[HSE06-D3(BJ)//r2SCAN+rVV10] HfF4(s) (space group C2/c), etch reaction HfF4(s) + 2 PMe3(g) → HfF4(PMe3)2(g) (remark: only r2SCAN+rVV10 has a lab check's verdict): overall reaction energy, normalized per atom removed = 0.65 eV
[ωB97M-V//ωB97X-D3(BJ)] the gas-phase dissociative electron attachment e⁻ + Sn(CH2Ph)Cl3 → Sn(CH2Ph)Cl2⁻ + Cl (remark: not checked against measurements): reaction threshold energy from thermochemistry at 0 K = 0.39 eV
[r2SCAN on r2SCAN+rVV10 geometries] adsorbate-free Cu(111), N atom (in C4H13AlN; bonded to 3 C and Al) of reacted AlH3(NEtMe2) (split into C4H13AlN (on Cu) and H (on Cu)), coverage 1.14 per nm² (remark: other products may be lower): initial-state Bader charge of N (no core hole) = -1.27 e
[r2SCAN] amorphous InGaZnO_x (In/Ga/Zn molar ratio 1/1/4), O atom (bonded to 1 In and 3 Zn; 2.98 Å from the defect) at an O vacancy holding one H (charge -1; as H on metal; the missing O was bonded to 1 In and 2 Zn; nearest metals Zn at 1.9 Å, Zn at 1.9 Å, In at 2.5 Å, Zn at 3.0 Å and Ga at 3.1 Å) (remark: not checked against measurements; a learned potential made the glass; metals trap two of the electrons, and in HSE06 such forms are almost never as stable as charge +1; includes a lasting rearrangement of the glass; without the cell's charged background, about 0.2 eV higher per unit of positive charge; with the core hole its sign may differ): initial-state contribution to the O 1s binding energy shift from the average over O atoms in the defect-free film = -0.45 eV, initial-state O 1s core-level shift (CLS) from the same atom's binding energy in the pristine structure = -0.10 eV
[binary-encounter-Bethe (BEB) theory on Hartree-Fock orbitals with an ωB97M-V threshold] gaseous AgCl, name: silver monochloride (remark: not checked against measurements; Hartree-Fock's electronic state may differ from DFT's): peak electron-impact TICS = 8.85 Å², electron energy at which the ionization cross section peaks = 71 eV
[B2GP-PLYP-D3(BJ)//ωB97X-D3(BJ)] gas-phase dissociative ionization e⁻ + tBuNHNH2 → NHtBu⁺ (rearranged) + NH2 + 2 e⁻, parent molecule: tert-butylhydrazine (remark: this method's mean absolute error is over its lab check's limit): reaction threshold energy from thermochemistry at 0 K = 7.52 eV
[PBEsol ΔSCF on r2SCAN geometries] quartz (SiO2) (space group #154), (S_{O}–S_{O}) defect complex, charge +2, atom: Si with 3 O at 1.58 to 1.59 Å and 1 S at 2.32 Å, 2.3 Å from the defect (remark: such values missed their lab check; the frozen core may make Si's shifts 10 to 20% too large): Si 2p XPS chemical shift relative to the defect-free host = 1.93 eV
[r2SCAN] low-density amorphous InGaZnO4 (4.75 g/cm³), O atom (bonded to 1 Ga and 2 Zn; 3.40 Å from the defect) at an O vacancy holding one H (charge -1; as H on metal; the missing O was bonded to 1 In and 2 Ga; nearest metals Ga at 1.6 Å, Ga at 1.8 Å, In at 2.3 Å, Zn at 3.2 Å and Zn at 3.2 Å) (remark: not checked against measurements; a learned potential made the glass; metals trap two of the electrons, and in HSE06 such forms are almost never as stable as charge +1; without the cell's charged background, about 0.2 eV higher per unit of positive charge; with the core hole its sign may differ): initial-state contribution to the O 1s binding energy shift from the average over O atoms in the defect-free film = 0.55 eV, initial-state O 1s core-level shift (CLS) from the same atom's binding energy in the pristine structure = -0.02 eV